1. P21/c monoclinic phase of Hf0.5Zr0.5O2 with Y dopants at 6.25% of cation sites and charge-neutralizing O vacancies at 1.56% of sites, clamped to the polar phase's (001) plane at -3% biaxial strain, in its own lowest orientation, one quasi-random Hf15Zr15Y2O63 cell: r2SCAN+rVV10 average Bader charge per Y atom 2.23 e, average Bader charge per Hf atom 2.70 e, average Bader charge per Zr atom 2.67 e, average Bader charge per O atom -1.35 e
2. P42/nmc-phase ZrO2 whose cation sites are 6.25% Y and whose O sites are 1.56% vacant, the vacancies compensating the dopant, clamped to the polar phase's (001) plane at +1% biaxial strain, in its own lowest orientation, one quasi-random Zr30Y2O63 cell: r2SCAN+rVV10 average Bader charge per Y atom 2.27 e, average Bader charge per Zr atom 2.69 e, average Bader charge per O atom -1.35 e